Formula  System  Method  Remark  Result
Ti substituting for Si at the (211) twin boundary in C11b WSi₂  one solute atom per 0.85 nm²  RPBE  not checked against measurements  impurity segregation energy at the most favourable site with respect to a substitutional lattice site in bulk WSi₂ (negative = exothermic) -2.21 eV
Si substituting for W at the coincidence interface of tetragonal WSi₂(110) with Ti-terminated TiN(111)  substituting for W 1.0 Å from the interface plane, one antisite atom per 0.71 nm², matched at 4:9 surface cells, rotated by 0.2°, TiN strained by 1.2% and 0.4%  DFT (r2SCAN)  not checked against measurements; an idealized interface, with no sites tried inside the TiN  energy of the segregated solute minus that of the solute on a substitutional site in bulk WSi₂ -2.55 eV
As substituting for Si at the coincidence interface of tetragonal WSi2(110) with Si-terminated 3C-SiC(111)  one solute atom per 0.71 nm², matched at 4:9 surface cells, rotated by 0.2°, SiC strained by -1.7% and -2.5%  RPBE  not checked against measurements; an idealized interface, with no sites tried inside the SiC  impurity segregation energy at the most favourable site with respect to a substitutional lattice site in bulk WSi₂ (negative = exothermic) -1.24 eV